Computed values

TASK run on interstitial hydrogen near the SiO2/Si(110) heterointerface, 5.2 Å into the amorphous SiO2 from interface 2, bonded to 1 O at charge +1, bonded to 1 Si at charge -1 (remark: one site in one model; a metastable level in HSE06; a lower state of another sort isn't counted; the same calculation in HSE06 missed its lab check) finished: transition level above valence band of Si (0/-1) = 0.22 eV
DFT-r2SCAN run on alpha-quartz silica [#154], Cu replacing Si, net spin 3 μB at charge 0 and 2 μB at charge -1 (remark: this method missed its lab check) finished: transition level above valence band (0/-1) = 1.64 eV, transition level below conduction band (0/-1) = 4.97 eV
rev-vdW-DF2 run on SiHMe3 adsorbed on bare Co(0001), coverage 1.19 per nm², reacted: split into SiC3H9 (on Co) and H (on Co), 1 Si-H bond opened (remark: the same calculation in r2SCAN+rVV10 missed its lab check; other products may be lower) finished: reactive adsorption energy from the gas (negative if exothermic) = -1.28 eV
r²SCAN-D4/SMD//B3LYP-D4 run on NH3-assisted Si-O hydrolysis step in aqueous etching of SiO2 (modeled by the Si(OSiH3)(OH)2-OSiH3 cluster), 3 further explicit waters, etchant at 1 mol/L, associative path (remark: this method missed its lab check) finished: Gibbs energy barrier at 25 °C (largest rise from the reactants or any minimum reached first) = 58.0 kJ/mol, log10 of the Eyring rate per bond in s⁻¹ (25 °C, 1 mol/L of etchant) = 2.6
a collision-limit estimate on ωB97M(2)//PBE0-D3(BJ) run on gas-phase reaction GaMe2Br → GaMe2 + Br (remark: not checked against measurements) finished: log10 of an upper bound on the high-pressure rate constant in s⁻¹ (200 °C) = -27.8, log10 of an upper bound on the high-pressure rate constant in s⁻¹ (300 °C) = -20.1, log10 of an upper bound on the high-pressure rate constant in s⁻¹ (400 °C) = -14.6
r²SCAN+rVV10 run on antipolar orthorhombic (Pbca) ZrO2 with Ga on 6.25% of the cation sites and Nb on 6.25% of the cation sites, stress-free, one quasi-random Zr28Ga2Nb2O64 cell (remark: not checked against measurements) finished: calculated band gap (counting any defect levels) = 3.58 eV
PBE0-D3(BJ)//ωB97X-D3(BJ) run on gaseous CoF2, name: cobalt difluoride (remark: not checked against measurements) finished: vertical ionization energy = 11.25 eV, adiabatic ionization energy = 11.02 eV, vertical electron affinity = 1.80 eV, adiabatic electron affinity = 1.83 eV, anion vertical detachment energy = 1.97 eV
PBEsol on HSE06 geometries run on w-aluminum nitride, native N interstitial, charge -2, spin 1/2, about Cs symmetry, nucleus: Al with 5 N at 1.92 to 2.06 Å, 1.97 Å from the atom with the most spin (remark: this charge is never the stable one; the sign means little, as η is near 1) finished: quadrupole coupling eQVzz/h of ²⁷Al = 0.74 MHz
rev-vdW-DF2 run on interstitial F in the subsurface of Si-terminated NiSi2(111), 2.0 F atoms/nm², most stable site up to 2.58 Å deep (remark: this method missed its lab check on pure metals) finished: absorption energy (F taken from gaseous HF minus ½ H2, negative if exothermic) = 1.95 eV, energy relative to F on the surface = 3.48 eV
DFT-HSE06 run on zinc blende GeSi, H interstitial defect, an ordered alloy, net spin 1 μB at charge 0 and 0 μB at charge -1 (remark: one charge is never the lowest (negative U); such values missed their lab check) finished: emission width at 0 K (electron capture at charge 0) = 0.12 eV
DFT-r2SCAN run on added La atom in a-ZrO2, charge +3, Fermi level at mid-gap, mean over cells' lowest sites (remark: not checked against measurements; a learned potential made the glass) finished: solution energy (against bulk La) = -6.04 eV, solution energy (against a free La atom) = -9.97 eV
DFT-r2SCAN run on PZO [#55], Ba replacing Zr (remark: this charge state isn't settled) finished: distance from the Ba atom to its nearest neighbour, O (charge -2) = 2.42 Å, displacement of the Ba atom from the lattice site (charge -2) = 0.39 Å
G₀W₀@r²SCAN + r²SCAN relaxation energies run on CuAu-ordered GaAlAs2 [P-4m2], Ru on Ga's site, an ordered alloy (remark: less sure for a partly filled d or f shell; not converged with the cell's size; not checked against measurements) finished: transition level above valence band (+1/0) = 0.96 eV
PBEsol on r²SCAN geometries run on molybdenum phosphide [#187], Al diffusing interstitially (remark: not checked against measurements) finished: migration barrier (within the (001) plane) = 1.13 eV, migration barrier (in all three dimensions) = 1.29 eV, solution energy at the highest saddle (against bulk Al) = 5.89 eV
DFT-HSE06 run on Te_Se in free-standing monolayer 1T-HfSe2 (remark: such sites, shapes and spins missed their lab check) finished: net spin moment (charge 0) = 0.0 μB, distance from the Te atom to its nearest neighbour, Hf (charge 0) = 2.89 Å, Bader charge of the Te atom (charge 0) = -0.92 e
DFT-PBEsol run on Hf0.5Zr0.5O2:Si (Pca2₁, Si on 6.25% of cation sites), (111) film at -1% biaxial strain, one quasi-random Hf15Zr15Si2O64 cell, uniform polarization reversal with oxygen crossing the cation planes, through Pbcm (remark: not checked against measurements) finished: switching barrier = 167.9 meV per formula unit, energy of the reversed state relative to the start, with the dopants left in place = -3.1 meV per formula unit, spontaneous polarization (half the charge switched along c) = 79.0 μC/cm²
ωB97X-D3(BJ) run on the reactant complex of the gas-phase insertion InF3 + SiCl2 → In(SiCl2F)F2, singlet finished: In-F distance (bond that the reaction breaks) = 2.21 Å, In-F Mayer bond order (bond that the reaction breaks) = 0.26, In-Si distance (bond that the reaction forms) = 3.24 Å, In-Si Mayer bond order (bond that the reaction forms) = 0.03, Si-F distance (bond that the reaction forms) = 1.74 Å, Si-F Mayer bond order (bond that the reaction forms) = 0.75
transition-state theory on optB88-vdW//r²SCAN+rVV10 run on clean tungsten (110) surface, (cyclopentadienyl)tris(dimethylamido)hafnium adsorbed on a full inhibitor layer of 1-hexyne (bound by BuCCH → C6H9* + ½ H2; 5.4 per nm²), less one molecule per cell,, 1.48 nm² cell, gas at 10 Pa (remark: not checked against measurements; with estimated vibrations) finished: log10 of the equilibrium fractional coverage by the intact molecule, ignoring reactions (250 °C) = -8.2
DFT-PBEsol run on Al:Hf0.5Zr0.5O2 in the antipolar Pbca phase, 6.25 cation% Al, with compensating V_O on 1.56% of O sites, clamped to the polar phase's (111) plane at 0% biaxial strain, in its own lowest orientation, one quasi-random Hf15Zr15Al2O63 cell (remark: not checked against measurements) finished: shortest edge of the pseudocubic cell = 4.987 Å, middle edge of the pseudocubic cell = 5.051 Å, longest edge of the pseudocubic cell = 5.212 Å
harmonic transition-state theory on rev-vdW-DF2 run on the reaction Ru(Cp)* + H* → Ru* + CpH* on Ru(0001) (remark: this method missed its lab check on barriers; the saddle is only one stage's, and another may be higher; DFT didn't follow the whole path) finished: log10 of the forward rate constant in s⁻¹ (200 °C, per site at unit coverages) = -6.1, log10 of the forward rate constant in s⁻¹ (300 °C, per site at unit coverages) = -3.0, log10 of the forward rate constant in s⁻¹ (400 °C, per site at unit coverages) = -0.9, log10 of the backward rate constant in s⁻¹ (300 °C, per site at unit coverages) = 4.3
HSE06 (relaxed in HSE06) run on chlorine-on-oxygen substitutional defect in amorphous indium-gallium-zinc oxide (In:Ga:Zn molar ratio of 1:2:1), at an O site originally bonded to Ga at 1.84 Å, Ga at 1.87 Å, Zn at 2.33 Å (remark: a learned potential made the glass; not checked against measurements; one site in one model) finished: reaction energy of filling the O vacancy (negative if favourable) (from ½Cl2, charge 0 when empty and +1 when filled, Fermi level at the conduction band minimum) = -2.18 eV, reaction energy of filling the O vacancy (negative if favourable) (from ½Cl2, charge +2 when empty and +1 when filled, Fermi level at the conduction band minimum) = -2.37 eV
r²SCAN-D4//ωB97X-D3(BJ) run on gas-phase electron-impact dissociative ionization e + IF2 → IF⁺ + F + 2e (remark: not checked against measurements) finished: thermochemical threshold energy at 0 K = 12.73 eV
DFT-PBEsol run on molybdenum [#229], B atoms randomly occupying interstitial sites, 3.0 per 100 lattice sites finished: density of states at the Fermi level = 0.63 states/(eV atom)
rev-vdW-DF2 run on the reaction CHNH2* → NH2* + CH* on Al/Co-terminated CoAl(110) (remark: this method missed its lab check) finished: activation barrier from the adsorbed reactant = 0.55 eV
HSE06 on r²SCAN geometries run on amorphous In-Zn mixed oxide with a molar In-to-Zn ratio of 1:5, O atom (bonded to 4 Zn; 3.48 Å from the defect) at interstitial H (charge +1; as a hydroxyl; nearest metals Zn at 2.4 Å, Zn at 2.4 Å, Zn at 2.4 Å, Zn at 2.5 Å and Zn at 2.5 Å) (remark: such values missed their lab check; a learned potential made the glass; the sign means little, as η is near 1) finished: quadrupole coupling C_Q of ¹⁷O = 1.47 MHz
DFT-PBEsol run on CoSi2 [Fm-3m], randomly placed interstitial H atoms, 12.1 per 100 lattice sites (remark: not fully relaxed) finished: density = 5.00 g/cm³, volume change from the perfect crystal with as many sites (uncertain by 0.5 points or more) = 2.2 %
LAK + Boltzmann transport with a constant relaxation time run on AuLa [#62], r2SCAN structure, axes b < c < a (remark: the same calculation in r2SCAN missed its lab check on Hall coefficients for a constant mean free path; a component's sign depends on the scattering that is assumed) finished: ordinary weak-field Hall coefficient at 295 K (negative if electron-like) (field along a) = 5.05 ×10⁻¹⁰ m³/C, ordinary weak-field Hall coefficient at 295 K (negative if electron-like) (field along b) = -1.81 ×10⁻¹⁰ m³/C, ordinary weak-field Hall coefficient at 295 K (negative if electron-like) (field along c) = -8.04 ×10⁻¹⁰ m³/C, ordinary weak-field Hall coefficient at 295 K (negative if electron-like) (averaged over directions) = -1.60 ×10⁻¹⁰ m³/C
rev-vdW-DF2 run on H:Si(001)-2×1, band of the Ge-H stretch of GeH2 bonded to two Si (the higher in wavenumber of 2 such; one mode per cell) at the reacting site before the step H* + H* → H2(g) (with both atoms from the first of two neighbouring top atoms that aren't dimerised (SiH-H and GeH-H); each site atom also has an outer H), 2.4 nm² cell finished: harmonic wavenumber = 2038 cm-1
r²SCAN-D4/SMD//B3LYP-D4 run on Zr–O bond cleavage by H3PO4 in the zirconium silicate cluster model Zr(OH)3-OSi(OH)3 in aqueous solution, 3 further explicit waters, etchant at 1 mol/L, a path on which the metal first binds the new group (remark: this method missed its lab check; in ωB97M-V/SMD it lies below a neighboring minimum, so is no barrier from that side; includes the metal's uptake of water; the metal may hold too few waters; forms with a further bridge, which can be much lower, were left out) finished: Gibbs energy of the second transition state relative to the separated reactants (2 H transfers, 25 °C) = -60.0 kJ/mol
DFT-HSE06 run on monoclinic hafnia [#14], complex of Ti replacing Hf and N replacing O, in its lowest form at each charge (remark: not checked against measurements) finished: relaxation volume (charge -1, Fermi level at the valence band top) = -3.0 Å³, relaxation volume (charge -1, Fermi level at the conduction band bottom) = -3.1 Å³, slope of the formation energy with tensile biaxial strain in the (001) plane (charge -1, Fermi level at the valence band top) = 61 meV/%, slope of the formation energy with tensile strain under uniaxial stress along [100] (charge -1, Fermi level at the valence band top) = -15 meV/%
HSE06 on r²SCAN geometries run on one In atom incorporated in the a-SiC:H network with 42% H, Fermi level at mid-gap (remark: not checked against measurements; the glass is a bond-switching model; no lower charge was tried) finished: most stable charge state = 1 e
B3LYP-D4/C-PCM run on second transition state in the aqueous cleavage of the Si-O bond of SiF3-OB(OH)3⁻ (a cluster model of borosilicate glass) by water (helped by H3PO4), 3 further explicit waters, etchant at 1 mol/L, associative path; at this point: H transfer finished: Si-O distance (bond to the leaving group) = 1.646 Å, magnitude of the imaginary frequency = 515 cm-1